Simulation summary

Compound, Symmetry, Case, Theory, Remark, Result
rhombohedral zinc indium gallium oxide ZnInGaO4, R3m, "scandium substitutional on gallium, ordered model, neutral, 1e20 defects/cm³", r²SCAN + T-matrix and Boltzmann transport, "this method missed its lab check; the real, disordered material conducts heat much less well", "κ_L (⊥ c, 300 K) 26.6 W/m·K; κ_L ∥ c at 300 K 19.4 W/m·K"
Y2Si2O7 in non-crystalline form, -, "reaction Y-O + H2O → Y-OH + H-O of one molecule with one Y-O bond, at one 2.37 Å bond picked as typical, with the attacked Y bonded to 7 O, and the leaving O to 1 Si and 2 Y at angles of 87° and 129° to the bond", r²SCAN+rVV10, this method missed its lab check on reaction energies; a learned potential made the glass; other bonds change too; the search is unsure in glasses with a metal; the attacked bond doesn't fully break, ΔE_r with respect to the isolated gas molecule and the empty glass host (exothermic if < 0) -0.09 eV
an isolated pair of neutral Mn and Pt atoms, -, "lowest electronic state found, relative to the separate atoms", scalar-relativistic MP2, "not checked against measurements; lacks spin-orbit coupling, which matters here; less sure, as one determinant describes the pair poorly", pair potential V(r) at r = 1.8 Å 0.681 eV; pair potential V(r) at r = 2 Å -1.714 eV
gaseous InMe(dmp), -, name: (3-dimethylaminopropyl)(methyl)indium, binary-encounter-Bethe (BEB) theory on Hartree-Fock orbitals with an ωB97M-V threshold, not checked against measurements, maximum total electron-impact ionization cross section 22.7 Å²; electron energy at the ionization cross section maximum 74 eV